First-principles data

compound  functional  remark  defect segregation energy with respect to bulk CuAl2 (negative = bound) [eV]
diffusion of the pair of substitutional W and a vacancy on Al sites along the (112)[1-10] symmetric tilt grain boundary in θ-CuAl2  r2SCAN meta-GGA  not checked against measurements; the defect's lowest form includes an antisite, and might come apart  -1.25